Simulation summary

We ran HSE06 on the (211) surface of Zr3SnO8 in P-43m (ending in half a plane of O over O, ZrSnO (out of ZrSnO2) and 2 Zr, from the bulk band edges) and found that its E_vac − E_CBM is 2.9 eV.
When the point defect V(S) in KCu₄AsS₄ in P2₁ (Wyckoff position 2a (0.34, 0.44, 0.95)) is calculated with r²SCAN with HSE06 band edges (remark: further charges may be stable), the (+/0) CTL above the VBM is 0.86 eV and the (+/0) CTL below the CBM is 1.39 eV.
We ran HSE06 on a random solid solution of AgAl(S₀.₃₇₅Se₀.₆₂₅)₂ in I4̄2d and found that its calculated E_gap with SO coupling is 2.53 eV and its calculated band gap bowing parameter is 0.34 eV.
When the point defect Si(Ta) in Ta₃N₅ in Cmcm (Wyckoff position 8f (0, 0.13, 0.56), chemical potentials set by the host's decomposition products) is calculated with r²SCAN with HSE06 band edges (remark: further charges may be stable), the formation energy for EF in the middle of the band gap is 2.83 eV.
When a random alloy of BaSi0.375Ge0.625O3 in P212121 is calculated with r²SCAN, the mean separation between nearest-neighbor silicon and oxygen atoms is 1.64 Å and the mean separation between nearest-neighbor germanium and oxygen atoms is 1.76 Å.
When the point defect V(N) in Na₂Li(NH₂)₃ in P4₂/m (site 8k, fractional coordinates 0.2, 0.72, 0.34, μi from the compound's decomposition phase equilibrium) is calculated with r²SCAN with HSE06 band edges (remark: further charges may be stable), the formation energy for EF in the middle of the band gap is 0.08 eV.
We ran HSE06 on the (0001) surface of NaHoSe2 in R-3m (ending in half a plane of Na over Se, from the bulk band edges) (remark: 4f levels left out) and found that its ionization energy is 3.5 eV.
When a neutral O vacancy in BiGaO3 in Pcca (site 8f at 0.1 0.23 0.95, O-rich) is calculated with r²SCAN, the formation energy before relaxation is 4.49 eV and the variation of the total magnetic moment is 0.0 μB.
When the point defect Sn(Bi) in Ag₂BiSbSe₄ in Imma is calculated with r²SCAN with HSE06 band edges, the unpaired-spin count for q = 0 is 1 and the unpaired-spin count for q = -1 is 0.00.
We ran r²SCAN+rVV10 with HSE06 band edges on the point defect Cr(Mg) in AgMg₂AlSe₄ in I4̄2m and found that its (2+/+) CTL above the VBM is 0.03 eV, its (2+/+) CTL below the CBM is 2.88 eV, its (+/0) CTL above the VBM is 0.90 eV, its (+/0) CTL below the CBM is 2.01 eV, its (0/-) CTL above the VBM is 2.35 eV and its (0/-) CTL below the CBM is 0.55 eV.
We ran HSE06 on the point defect Cr(Cu) in CuAlGeS₄ in I4̄ (remark: further charges may be stable) and found that its (+/0) CTL above the VBM is 1.46 eV, its (+/0) CTL below the CBM is 1.51 eV, its (0/-) CTL above the VBM is 2.93 eV and its (0/-) CTL below the CBM is 0.05 eV.
When B on Si's site next to a vacancy of N in β-Si3N4 in P63/m is calculated with HSE06, the metastable (2+/+) CTL above the VBM is 1.58 eV, the metastable (2+/+) CTL below the CBM is 4.20 eV, the metastable (+/0) CTL above the VBM is 0.74 eV, the metastable (+/0) CTL below the CBM is 5.04 eV, the metastable (0/-) CTL above the VBM is 4.84 eV and the metastable (0/-) CTL below the CBM is 0.93 eV.